First-principles data

Formula & Symmetry & Case & Functional & Remark & Result & measured \\
\hline
BaSr₈Ca₄(100) surface & I4/m, No. 87 & 7.4 Å film & HSE03 & - & density of states within about 0.2 eV of the Fermi level 1.171 states/eV per atom & - \\
AuCu & Pmma, No. 51 & Pd_Au, 1 in 16 & PBEsol & - & substitution energy -0.26 eV & - \\
FrTl₂Cl₃(100) surface & I4/mmm, No. 139 & 7.0 Å film & r2SCAN+SOC & - & ionization potential 5.60 eV & - \\
V₃W₃Mo₂ & Immm, No. 71 & - & PBEsol & - & elastic Debye temperature 391.1 K & - \\
Ti₂FePtN & Cmmm, No. 65 & - & r2SCAN & doubtful: the average over energy may be far from the value at the Fermi level itself, and can even change the other way & density of states within about 0.4 eV of the Fermi level 0.630 states/eV per atom & - \\
CoPt2Ni & P4/mmm & (110) surface, 3.8 Å film & rVV10+SOC & - & density of states within about 0.2 eV of the Fermi level 1.645 states/eV per atom; largest spin moment on one atom 2.002 μB; largest orbital moment on one atom, in size 0.099 μB & - \\
TiAlN2 & I-42d & - & PBEsol & - & density of states within about 0.4 eV of the Fermi level 0.529 states/eV per atom & - \\
LaFe(11-20) surface & R-3m, No. 166 & 7.9 Å film & HSEsol & - & density of states within about 0.2 eV of the Fermi level 0.731 states/eV per atom; spin polarisation near the Fermi level -32.91 % & - \\
NbMoSn2S8 & Pmm2 & Ga substituting for Sn (site 2 of 2), 1 in 4 & r2SCAN+rVV10 & - & density of states within about 0.4 eV of the Fermi level 0.501 states/eV per atom & - \\
CuAl2-type iron digermanide & - & - & OFR2 & - & density of states within about 0.4 eV of the Fermi level 0.455 states/eV per atom; spin polarisation near the Fermi level -7.47 %; largest spin moment on one atom 1.529 μB & ordered moment = 1 μB (for Fe, 4.2 K, approximate) \\
Li₃BrI₂(010) surface & Imm2, No. 44 & 13.1 Å film & PBEsol & - & ionization potential 6.72 eV & - \\
ordered Hf₀.₂Zr₀.₄Ti₀.₄N(110) surface & I4mm, No. 107 & 4.4 Å film & N12 & - & theoretical band gap 0.00 eV & - \\
CuCoSnSe₄ & Imma, No. 74 & - & PET-OMat-S (machine-learned potential) & - & formation energy -0.29 eV per atom & - \\
ordered Cu₃In₀.₅Ga₀.₅ & P-6m2, No. 187 & Pd_Cu (site 1 of 2), 1 in 36 & r2SCAN+SOC & - & density of states within about 0.4 eV of the Fermi level 0.288 states/eV per atom & - \\
Sc2AuAl3 & P63/mmc & - & PET-OMAD-S (machine-learned potential) & - & formation energy -0.65 eV per atom & - \\
Y₆Ni₆Al₂Ga & Immm, No. 71 & - & PBEsol & - & volume 18.0 Å³ per atom & - \\
CsKZnSn & Ama2, No. 40 & - & r2SCAN & - & formation energy -0.24 eV per atom & - \\
AgAl5 & P-3m1 & (10-10) surface, 9.9 Å film & r2SCAN & - & work function 4.20 eV & - \\
NbMo₃S₇Se & Pm, No. 6 & - & rVV10 & doubtful & density of states within about 0.4 eV of the Fermi level 0.299 states/eV per atom & - \\
LuCuIn & P-62m & (10-10) surface, 12.6 Å film & PBEsol & - & surface energy 1.57 J/m² & - \\
TaPt(110) surface & P4/mmm, No. 123 & 9.9 Å film & LDA & - & work function 4.40 eV & - \\
LuAlNb₂O₈ & P1, No. 1 & Hf_Nb (6-fold site), 1 in 6 & PET-OMat-S+D3(BJ) (machine-learned potential) & - & substitution energy -1.13 eV & - \\
Fe₅Co₆Si & Immm, No. 71 & Va_Co[0] (14-fold site), 24-atom cell & PBEsol & - & density of states within about 0.4 eV of the Fermi level 0.800 states/eV per atom; spin polarisation near the Fermi level -50.92 %; net spin moment of the cell 43.95 μB; largest spin moment on one atom 2.819 μB & - \\
Y₂ZnSn & P-1, No. 2 & As_Sn, 1 in 8 & r2SCAN & - & density of states within about 0.4 eV of the Fermi level 0.800 states/eV per atom & - \\
YZr₂Zn₉ & R-3m, No. 166 & - & HSE06 & - & density of states within about 0.4 eV of the Fermi level 0.540 states/eV per atom & - \\
ringwoodite (magnesium orthosilicate) & - & Sb_Mg, 1 in 16 & HLE16 & - & net spin moment of the cell 0.997 μB; largest spin moment on one atom 0.297 μB & - \\
HCrO2 & Cc & neutral H interstitial, 32-atom cell & DD-r2SCANH & doubtful & net spin moment of the cell 0.500 μB; largest spin moment on one atom 3.339 μB & - \\
Zr3TiSb2As2 & P3m1 & - & r2SCAN & - & density of states within about 0.4 eV of the Fermi level 0.369 states/eV per atom & - \\
La₆NO₅ & C2/m, No. 12 & Sr_La (site 1 of 2), 1 in 18 & r2SCAN & - & lattice constant a 6.334 Å; lattice constant b 10.97 Å; lattice constant c 6.340 Å; mean distance from the doped site to its 6 nearest neighbours 2.579 Å; change in volume per atom 0.007 % & - \\
Zr2TiNbN4 & P4mm & - & MACE-MPA-0 (machine-learned potential) & - & lowest optical phonon at the zone centre (negative if imaginary) 87.09 cm⁻¹ & - \\
Hf₂Pd & Fd-3m, No. 227 & Va_Hf[0] (6-fold site), 24-atom cell, Pd-rich & TM & doubtful: it includes the strain energy of another functional's geometry & formation energy 2.43 eV & - \\
RbCo₃O₆ & C2/m, No. 12 & - & PBEsol & - & density of states within about 0.2 eV of the Fermi level 0.666 states/eV per atom; spin polarisation near the Fermi level -90.67 %; shear modulus (Hill average) 32.84 GPa; Young's modulus (Hill average) 85.66 GPa; largest spin moment on one atom 0.526 μB; Poisson's ratio (Hill average) 0.304 & - \\